At the RPBE//r²SCAN+rVV10 level, the ligand transfer F* + SiBr4 → Br* + SiFBr3, which hands Br to a top Sc atom (originally bonded to 5 F) on ScF3(100) at its fivefold site (A = 1.62 nm² per surface cell) (remark: not checked against measurements) shows an adsorption energy before reaction (negative if bound) of 0.85 eV, a net reaction energy including product desorption, relative to the separated reactants of -0.17 eV, a reaction energy to the adsorbed products, referenced to the separated reactants, excluding desorption of 0.44 eV and a desorption energy of the gaseous reaction product of -0.61 eV. According to r²SCAN+rVV10, the reaction O-Ga(NMe2)2* + H2O → O-Ga(NMe2)(OH)* + HNMe2 (co-reactant's ligand exchange; following O-H* + Ga(NMe2)3 → O-Ga(NMe2)2* + HNMe2; the grafted Ga is bonded to two O of the surface) on hydroxylated bixbyite In2O3(111), with 3.4 bridging OH per nm² (1.78 nm² cell) (remark: not checked against measurements) has an adsorption energy before reaction (negative if bound) of -1.28 eV, an overall reaction energy, from separated reactants to separated products of -0.14 eV, an E(separated products, best site found) − E(separated reactants) of -0.20 eV, a reaction energy to the adsorbed product state, referenced to the separated reactants, before desorption of -1.10 eV and an energy cost of desorbing the gaseous product from the surface of 0.96 eV. According to HSE06-D3(BJ)//r²SCAN+rVV10, the reaction Y-O-H* + SiH3(NiPr2) → Y-O-SiH3* + HNiPr2 (next cycle's ligand exchange; following O-H* + YCp3 → O-Y(C5H5)2* + CpH and then O-Y(C5H5)2* + H2O → O-Y(C5H5)(OH)* + CpH and then O-Y(C5H5)(OH)* + H2O → O-Y(OH)2* + CpH; the grafted Y is bonded to three O and one OH of the surface) on α-cristobalite SiO2(101) with 4.9 single silanols per nm² (1.63 nm² cell) (remark: not checked against measurements; a surface group had already gained or lost an atom, unlike in the equation; the reference surface relaxed to a lower form; the starting fragment isn't quite the equation's) has a reactant adsorption energy (negative if bound) of -0.82 eV, an energy of the separated products relative to the separated reactants of -0.91 eV, a ΔE_rxn from separated reactants to products still adsorbed on the surface of -1.34 eV and a ΔE for desorption of the volatile product of 0.43 eV. According to rev-vdW-DF2//r²SCAN+rVV10, the reaction Ga(CH3)3(g) → Ga(CH3)2* + CH3* (dissociative adsorption; Ga(CH3)2 goes to the P atom and CH3 to the In atom) at two top atoms that face each other across a trough (bare In and bare P) on clean (110) surface of InP (lateral cell size 1.47 nm²) (remark: not checked against measurements) has a reactant adsorption energy (negative if bound) of -1.02 eV and a reaction energy relative to the separated reactants of -0.96 eV. According to rev-vdW-DF2//r²SCAN+rVV10, the reaction Ge2H6(g) → GeH3* + GeH3* (dissociative adsorption) at the two atoms of one dimer (bare Si and bare Si) on strained Si0.25Ge0.75(001)-(2×1):H, lattice-matched in plane to Si (−3.0%), with the reaction site excluded from the H coverage (lateral cell area of 2.36 nm²) (remark: not checked against measurements; one random arrangement of the alloy) has an adsorption energy before reaction (negative if bound) of -0.50 eV and a reaction energy relative to the separated reactants of -2.34 eV. According to HSE06-D3(BJ)//r²SCAN+rVV10, the reaction SiHCl3(g) → SiCl3* + H* (dissociative adsorption; SiCl3 goes to the Ge rest atom and H to the Ge adatom) at an adatom and the nearest rest atom (bare Ge and bare Ge) on clean Ge(111)-(2×2) with adatoms (lateral cell area of 1.66 nm²) (remark: not checked against measurements) has an adsorption energy before reaction (negative if bound) of -0.60 eV, a reaction energy relative to the separated reactants of -0.57 eV and an energy of the product at the best site found, relative to the separated reactants of -1.17 eV. According to ωB97M-V//r²SCAN+rVV10, the ligand transfer F* + AlH(CH3)2 → H* + AlF(CH3)2, which hands H to a top Al atom (originally bonded to 3 O and 3 F) on fluorinated α-Al2O3 (0001) surface with an F coverage of 15.3 nm⁻² (A = 1.37 nm² per surface cell) (remark: not checked against measurements) has an adsorption energy before reaction (negative if bound) of -0.41 eV, a net reaction energy including product desorption, relative to the separated reactants of 0.24 eV, a reaction energy to the adsorbed products, referenced to the separated reactants, excluding desorption of -0.17 eV and a desorption energy of the gaseous reaction product of 0.41 eV. At the r²SCAN+rVV10 level, the reaction SiH2Cl2(g) → SiHCl2* + H* (dissociative adsorption; SiHCl2 goes to the Ge atom and H to the Ga atom) at the two atoms of one dimer (bare Ge and bare Ga) on clean Ge(001)-(2×1) surface (lateral cell area of 2.56 nm²) (remark: not checked against measurements) shows an adsorption energy before reaction (negative if bound) of -0.56 eV and a reaction energy relative to the separated reactants of -1.14 eV.